Within GFN1-xTB (tight binding), ordered Si<sub>0.5</sub>Ge<sub>0.5</sub> [R-3m] is found to have a shear modulus (Hill average) of 38.38 GPa, a Young's modulus (Hill average) of 98.66 GPa, an elastic constant C11 of 133.3 GPa, an elastic constant C12 of 50.40 GPa, an elastic constant C13 of 45.46 GPa and an elastic constant C33 of 139.5 GPa.
Within GGA-PBEsol, Au<sub>3</sub>In [Pmmn] (+1.6% uniaxial deformation along [100]) is found to have a density of states within about 0.2 eV of the Fermi level of 0.314 states/eV per atom, an energy relative to the unstrained cell of 0.679 meV/atom and a uniaxial stress, positive in tension of 0.887 GPa.
hcp gold was studied in EAM (force field) (remark: without LO-TO splitting), where its top optical phonon equals 128 cm⁻¹.
Within GGA-PBE, Mo<sub>7</sub>CrN<sub>8</sub> [Cm] is found to have an energy of formation of -0.40 eV per atom.
rock-salt lanthanum mononitride [Fm-3m] (+1.2% uniaxial deformation along [001]) was studied in LDA, where its energy relative to the unstrained cell equals 1.277 meV/atom and its uniaxial stress, positive in tension equals 2.133 GPa.
Co<sub>3</sub>NiSi<sub>8</sub> [Cmmm] (under 4 GPa pressure) was studied in GGA-PBE, where its volume equals 12.6 Å³ per atom.
Pd3Bi2Se2 [C2/m] (+1% biaxial strain in the (100) plane) was studied in LDA, where its density of states within about 0.4 eV of the Fermi level equals 0.346 states/eV per atom, its energy relative to the unstrained cell equals 0.914 meV/atom and its mean in-plane stress, positive in tension equals 0.761 GPa.
Within GGA-PBEsol, ZnAg<sub>7</sub> [Pmm2] is found to have a density of 10.44 g/cm³, a mean distance to the nearest neighbour of 2.802 Å, a lattice constant a of 2.868 Å, a lattice constant b of 4.655 Å, a lattice constant c of 9.778 Å and a mean distance from the Zn site to its 12 nearest neighbours of 2.820 Å.
RuCo<sub>5</sub> [P2/m] (-1% uniaxial deformation along [010]) was studied in SevenNet-0 (machine-learned potential), where its volume equals 11.3 Å³ per atom.
In<sub>6</sub>AlGaS<sub>8</sub> [Amm2] (ε<sub>biax</sub> = -1.2% in the (010) plane) was studied in GLLB-SC, where its calculated smallest direct gap equals 1.712 eV.
Within PET-OMat-S (machine-learned potential), Cu<sub>4</sub>O<sub>2</sub>SeS [P2] is found to have a volume of 14.8 Å³ per atom.
Within RPBE, MnP-type chromium(III) phosphide [Pnma] (ε<sub>biax</sub> = -1.5% in the (100) plane) is found to have a density of states within about 0.2 eV of the Fermi level of 0.852 states/eV per atom, an energy relative to the unstrained cell of 6.053 meV/atom and a mean in-plane stress, positive in tension of -5.419 GPa.
Within PBE+U, Na<sub>6</sub>Ti<sub>2</sub>MnF<sub>18</sub> [P-3m1] is found to have a net moment of 0.11 μB per atom.
An ultrathin sheet of BiSbTe<sub>3</sub> was studied in GGA-PBEsol, where its hole mass (harmonic mean over directions) equals 0.751 m_e.
Within LDA, GaCoO<sub>3</sub> [Pm-3m] (remark: doubtful) is found to have a largest spin moment on one atom of 1.076 μB.
Within GGA-PBE, ScAuGa [P63mc] (-0.8% biaxial strain in the (0001) plane) is found to have a volume of 18.5 Å³ per atom.